First-principles data

* the gas-phase dissociation As(iPr)3 → As(iPr)2 + iPr: B2GP-PLYP-D3(BJ)//ωB97X-D3(BJ) (remark: not checked against measurements) bond dissociation energy at 0 K 2.40 eV
* the gas-phase dissociation SeMe(OSiMe3) → Se(OSiMe3) + CH3: r2SCAN-D4//ωB97X-D3(BJ) (remark: not checked against measurements) bond dissociation energy at 0 K 2.38 eV
* gas-phase dissociation YCl2(OSiMe3) → YCl(OSiMe3) + Cl: B2GP-PLYP-D3(BJ)//ωB97X-D3(BJ) (remark: not checked against measurements) bond dissociation energy at 0 K 5.23 eV
* gas-phase dissociation Ti(NHMe)(NMe2)3 → Ti(NHMe)(NMe2)2 + NMe2: ωB97M-V//ωB97X-D3(BJ) (remark: not checked against measurements) bond dissociation energy at 0 K 3.22 eV
* gas-phase FeH(CO)3 fragmenting into Fe(CO)3 and atomic hydrogen: CCSD(T)//ωB97X-D3(BJ) (remark: not checked against measurements; some of this molecule's thresholds have a large triples correction; spin-contaminated) bond dissociation energy at 0 K 2.71 eV
* gas-phase dissociation GaH2(hmds) → GaH2 + hmds, hmds: bis(trimethylsilyl)amido: r2SCAN-D4//ωB97X-D3(BJ) (remark: not checked against measurements) bond dissociation energy at 0 K 3.87 eV
* gas-phase dissociation Si(OMe)2(OiPr) → Si(OMe)(OiPr) + OCH3: CCSD(T)//ωB97X-D3(BJ) (remark: not checked against measurements) bond dissociation energy at 0 K 2.84 eV
* gas-phase dissociation SbCl2(NEtMe) → SbCl2 + NEtMe: B2GP-PLYP-D3(BJ)//ωB97X-D3(BJ) (remark: not checked against measurements) bond dissociation energy at 0 K 2.43 eV
* gas-phase dissociation YH(NMe2)2 → Y(NMe2)2 + H: PBE0-D3(BJ)//ωB97X-D3(BJ) (remark: not checked against measurements) bond dissociation energy at 0 K 2.91 eV
* gas-phase dissociation GeMe3(NMe2) → GeMe2(NMe2) + CH3: CCSD(T)//ωB97X-D3(BJ) (remark: not checked against measurements) bond dissociation energy at 0 K 3.34 eV
* the gas-phase dissociation OsO3F2 → OsO2F2 + O: CCSD(T)//ωB97X-D3(BJ) (remark: not checked against measurements; some of this molecule's thresholds have a large triples correction) bond dissociation energy at 0 K 3.63 eV
* gas-phase dissociation AlCl2(OPh) → AlCl(OPh) + Cl: CCSD(T)//ωB97X-D3(BJ) (remark: not checked against measurements) bond dissociation energy at 0 K 5.02 eV